adsorbate-free (111) surface of CoSi2 with Si/Co/Si as its top three atomic layers, O atom (in OH; bonded to H, and to Si of the surface) of reacted EtCOOH (split into C3H5O (on Co and Si) and OH (on Si)), coverage 0.91 per nm² by r2SCAN ΔSCF on r2SCAN+rVV10 geometries (remark: not checked against measurements; other products may be lower) => core-level O 1s binding-energy shift (relative to O bonded to H and C in gaseous EtCOOH, after adding the adsorbate-free surface's work function) -3.51 eV, initial-state part of the O 1s shift (relative to O bonded to H and C in gaseous EtCOOH, after adding the adsorbate-free surface's work function) -0.30 eV, final-state (screening) part of the O 1s shift (relative to O bonded to H and C in gaseous EtCOOH, after adding the adsorbate-free surface's work function) -3.21 eV
neutral Mn atom interacting with a second neutral Mn atom in vacuum, lowest electronic state found, relative to the separate atoms by scalar-relativistic PBE0 (remark: not checked against measurements) => interaction energy (0.5 Å apart) 1073.3 eV, interaction energy (0.6 Å apart) 536.3 eV, interaction energy (0.7 Å apart) 285.0 eV, interaction energy (0.8 Å apart) 160.8 eV, interaction energy (0.9 Å apart) 92.99 eV, interaction energy (1 Å apart) 53.93 eV
Pd + In system (two neutral atoms in free space), lowest electronic state found, classical scattering by the repulsive part of the potential, by centre-of-mass energy by scalar-relativistic ωB97M-V (remark: not checked against measurements) => momentum-transfer cross section (at 100 eV) 5.33 Å², momentum-transfer cross section (at 300 eV) 3.43 Å², momentum-transfer cross section (at 1000 eV) 1.91 Å², momentum-transfer cross section (at 3000 eV) 1.05 Å²
amorphous Ga-Zn-O with Ga:Zn = 1:5, O atom (bonded to 1 Ga and 3 Zn; 3.08 Å from the defect) at an O vacancy holding one H (charge +1; as H on metal; the missing O was bonded to 4 Zn; nearest metals Zn at 1.7 Å, Zn at 2.1 Å, Zn at 2.8 Å, Zn at 3.2 Å and Zn at 3.6 Å) by r2SCAN meta-GGA (remark: such values missed their lab check; a learned potential made the glass; includes a lasting rearrangement of the glass) => quadrupole coupling C_Q of ¹⁷O 3.27 MHz, field-gradient asymmetry η 0.13